Computed values

DFT (r2SCAN) predicts that a Ga atom (bonded to 5 O; 3.90 Å from the defect) at an O vacancy holding two H (charge 0; as two H on metals; the missing O was bonded to 3 Ga; nearest metals Ga at 1.9 Å, Ga at 2.0 Å, Ga at 2.1 Å, Ga at 3.7 Å and Ga at 3.9 Å) in non-crystalline In-Ga oxide of metal composition In:Ga = 1:5 (remark: not checked against measurements; a learned potential made the glass; with the core hole its sign may differ) has an initial-state Ga 1s binding-energy shift (relative to its element's mean in the defect-free film) of -0.25 eV and an initial-state Ga 1s binding-energy shift (relative to the same atom without the defect) of 0.12 eV.
DFT (r2SCAN) gives a Ga atom (bonded to 4 O; 3.31 Å from the defect) at an O vacancy holding one H (charge -1; as H on metal; the missing O was bonded to 2 Ga and 1 Zn; nearest metals Ga at 1.2 Å, Ga at 1.7 Å, Zn at 2.7 Å, Ga at 3.5 Å and Zn at 3.6 Å) in non-crystalline Ga-Zn oxide of metal composition Ga:Zn = 1:1 (remark: not checked against measurements; a learned potential made the glass; metals trap two of the electrons; without the cell's charged background, about 0.2 eV higher per unit of positive charge; with the core hole its sign may differ) an initial-state Ga 1s binding-energy shift (relative to its element's mean in the defect-free film) of -0.16 eV and an initial-state Ga 1s binding-energy shift (relative to the same atom without the defect) of -0.06 eV.
DFT (r2SCAN) predicts that a Ga atom (bonded to 5 O; 3.33 Å from the defect) (the lower in shift of 2 such) at interstitial H (charge +1; as a hydroxyl; nearest metals Ga at 2.3 Å, Ga at 2.5 Å, Ga at 2.6 Å, In at 2.8 Å and In at 2.9 Å) in non-crystalline In-Ga oxide of metal composition In:Ga = 1:2 (remark: not checked against measurements; a learned potential made the glass; without the cell's charged background, about 0.2 eV higher per unit of positive charge; with the core hole its sign may differ) has an initial-state Ga 1s binding-energy shift (relative to its element's mean in the defect-free film) of -0.23 eV and an initial-state Ga 1s binding-energy shift (relative to the same atom without the defect) of 0.03 eV.
DFT (r2SCAN) predicts that a Ga atom (bonded to 4 O; 3.81 Å from the defect) at an O vacancy (charge 0; the missing O was bonded to 2 Ga and 1 Zn; nearest metals Ga at 1.6 Å, Ga at 1.6 Å, Zn at 2.3 Å, Ga at 2.9 Å and Ga at 3.2 Å) in non-crystalline Ga-Zn oxide of metal composition Ga:Zn = 5:1 (remark: not checked against measurements; a learned potential made the glass; with the core hole its sign may differ) has an initial-state Ga 1s binding-energy shift (relative to its element's mean in the defect-free film) of 0.28 eV and an initial-state Ga 1s binding-energy shift (relative to the same atom without the defect) of 0.10 eV.